DFT results

When gaseous AlMe2(NC4H8) (name: dimethyl(pyrrolidino)aluminium) is calculated with ωB97M-V//ωB97X-D3(BJ) (remark: the ion is at best metastable), the Al-centred 3p character of the orbital holding the additional electron in the structurally relaxed anion is 44 %, the Al-centred 3s character of the orbital holding the additional electron in the structurally relaxed anion is 14 %, the H-centred 1s character of the orbital holding the additional electron in the structurally relaxed anion is 8 %, the N-centred 2p character of the orbital holding the additional electron in the structurally relaxed anion is 4 %, the C-centred 2s character of the orbital holding the additional electron in the structurally relaxed anion is 4 % and the fraction of the excess-electron orbital not spanned by the occupied free-atom shells at the anion equilibrium geometry is 21 %.